Simulation summary

With DFT-r2SCAN, we obtain for Sr₂V₂O₇ (strontium pyrovanadate) (space group Cmcm) a density of 4.925 g/cc, a nearest-neighbor distance averaged over all atoms of 1.929 Å, a lattice parameter a of 3.788 Å, a b of 25.14 Å, a unit cell dimension c of 5.511 Å and an average V-site bond length (6 nearest neighbors) of 1.908 Å.

With DFT-PBEsol, we obtain for GaAlMn₂N (space group P4/mmm) a density of 6.348 g/cc, a nearest-neighbor distance averaged over all atoms of 2.079 Å, a lattice parameter a of 3.917 Å, a unit cell dimension c of 3.761 Å and an average Al-site bond length (2 nearest neighbors) of 1.881 Å.

Calculations on BiAgSr₂ (space group Fm3̄m) with DFT-r2SCAN yield a density of 6.302 g/cc, a nearest-neighbor distance averaged over all atoms of 3.479 Å, a lattice parameter a of 8.035 Å and a shortest interatomic distance involving Bi of 3.479 Å.

Calculations on TiCo₆Si₄ (space group P6̄m2) with DFT-PBEsol yield a density of 6.843 g/cc, a nearest-neighbor distance averaged over all atoms of 2.271 Å, a lattice parameter a of 6.451 Å, a unit cell dimension c of 3.460 Å and an average Ti-site bond length (12 nearest neighbors) of 2.803 Å.